decomposition of surface-bound NHNH to 2 surface-bound NH fragments on the Ir(100) facet
functional: optB88-vdW//rev-vdW-DF2
remark: the same calculation in rev-vdW-DF2 missed its lab check
Ea from the adsorbed reactant: 0.51 eV
Ea,app (from the gas-phase reactant): -2.65 eV

reaction Al(N(CH3)2)(dmap)* → Al(N(CH3)2)* + dmap* on Al-terminated NiAl(100), dmap: 1-dimethylamino-2-propoxide
functional: r2SCAN+rVV10//rev-vdW-DF2
remark: the same calculation in rev-vdW-DF2 missed its lab check; only an estimate, as no saddle converged
Ea from the adsorbed reactant: 1.16 eV